Computed values

formula & symmetry & system & functional & atomic volume [Å3/atom] \\
\hline
TiW$_{7}$ & P4/mmm & - & EAM (force field) & 16 \\
Mn$_{2}$FeCo$_{4}$Ni$_{5}$ & Pmm2 & (001)-plane biaxial strain: -1.5% & MACE-MPA-0 (machine-learned potential) & 11 \\
Ag$_{7}$Zn$_{3}$ & C2/m & (001)-plane biaxial strain: -1% & r2SCAN+D4 & 16 \\
HfZrIr$_{2}$Co$_{2}$In$_{2}$ & P-4m2 & - & PBEsol & 16 \\
Ti$_{8}$CoZn$_{3}$ & P4/mmm & - & r²SCAN & 16 \\
Mg$_{3}$In$_{2}$O$_{6}$ & R3m & - & HSEsol & 12 \\
Hf6Co4Si3Ge3 & Amm2 & - & r²SCAN & 15 \\
NiNbGe$_{2}$ & P4/nmm & spin-paired calculation & PBEsol & 15 \\